A two-dimensional crystal of Bi₄S₃Te₃ [C2/m] (1 layer) was studied in LDA, where its ionization potential (IP) equals 5.75 eV. A (100) slab of Ga₃PAsSb [Imm2] (10.1 Å film) was studied in HSEsol, where its ionization potential (IP) equals 5.07 eV. Within r2SCAN, a (112̄0) slab of TiSi₃C₄ [P3m1] (6.3 Å film) is found to have an ionization potential (IP) of 5.04 eV. The (110) surface of SiSe2 [I-42d] (10.6 Å film) was studied in WC, where its ionization potential (IP) equals 6.11 eV.